Compound & Symmetry & Theory & Remark & Mixing enthalpy with respect to P$\bar{3}$m1 PtSTe and P$\bar{3}$m1 PtSeTe [meV atom⁻¹] \\
\hline
trigonal Pt$_{6}$SeS$_{5}$Te$_{6}$ & P31m & PET-OMat-S (machine-learned potential) & doubtful: it includes the strain energy of another functional's geometry & 1.680 \\